Simulation summary

Q: What does transition-state theory on HSE06-D3(BJ)//r2SCAN+rVV10 give for the reaction N-H* + HfCl4 → N-HfCl3* + HCl at a full inhibitor layer of phenol (bound by phenol → C6H5O* + H*; 1.7 per nm²) on amorphous Si3N4, surface groups: 4.3 NH2/nm² + 4.3 NH/nm² (in-plane cell area 1.16 nm², pressure of the gas 10 Pa) (remark: not checked against measurements; its edge-sharing tetrahedra may be unusually reactive; one patch of a glass that a learned potential made; the slab has a lower form; with estimated vibrations)?
A: The Arrhenius activation energy of the reaction from the adsorbed state (250 °C) is 0.60 eV, the log10 of the rate constant of the reaction from the adsorbed state in s⁻¹ (250 °C) is 7.3, the log10 of the reverse rate constant in s⁻¹ (250 °C) is 5.5, the Arrhenius activation energy of desorption of the gaseous product (250 °C) is 1.07 eV, the log10 of the rate constant of desorption of the gaseous product in s⁻¹ (250 °C) is 5.5 and the log10 of the reaction probability per collision (250 °C) is 0.0.

Task: estimate the transition-state theory on optB88-vdW//r2SCAN+rVV10 result for the reaction O-H* + GaCl3 → O-GaCl2* + HCl at a full inhibitor layer of (dimethylamino)trimethylsilane (bound by SiMe3(NMe2) + H* → SiC3H9* + C2H7N; 2.8 per nm²), less one molecule per cell, on a-SiO2 with a surface OH coverage of 4.1 per nm² (in-plane cell area 1.45 nm², pressure of the gas 10 Pa) (remark: not checked against measurements; one patch of a glass that a learned potential made; the slab has a lower form; with estimated vibrations).
Answer: Arrhenius activation energy of the reaction from the adsorbed state (250 °C) 0.82 eV, log10 of the rate constant of the reaction from the adsorbed state in s⁻¹ (250 °C) 5.2, log10 of the reverse rate constant in s⁻¹ (250 °C) 9.2, Arrhenius activation energy of desorption of the gaseous product (250 °C) 0.41 eV, log10 of the rate constant of desorption of the gaseous product in s⁻¹ (250 °C) 11.6 and log10 of the reaction probability per collision (250 °C) -2.3